Computed values

| compound | symmetry | theory | result |
|---|---|---|---|
| ruthenium cobalt silicide RuCoSi2 | P4/mmm | GGA-PBEsol | mean density of states in a window of roughly ±0.2 eV centred on EF 0.457 states/eV per atom; average electron speed at the Fermi level 3.894 10⁵ m/s; G_VRH 89.19 GPa; modulus of elasticity (Hill average) 239.6 GPa; C11 391.0 GPa; C12 203.7 GPa |
| MoSiC2 | R3m | PET-MAD-S 1.6 (machine-learned potential) | E_f 0.19 eV atom⁻¹ |